First-principles data

| formula | symmetry | system | method | remark | harmonic mean of the directional hole effective masses [m_0] |
|---|---|---|---|---|---|
| NbVO5 | Cm | 8 GPa | PBE | - | 1.972 |
| HfZr3O8 | Amm2 | - | mBJ | doubtful | 1.579 |
| GaAlSb2 | Ima2 | - | optB88-vdW | - | 0.102 |
| GeSi2O6 | C222 | 3 GPa | LDA | doubtful | 2.486 |